Calculated properties

the titanium silver hydride Ti$_2$AgH$_2$ [I4/mmm, No. 139] (with the lattice vectors of Ti$_2$FeH$_2$) was studied in r²SCAN+rVV10, where its D(E) averaged from about 0.2 eV below to about 0.2 eV above E$_F$ equals 0.921 states/eV per atom.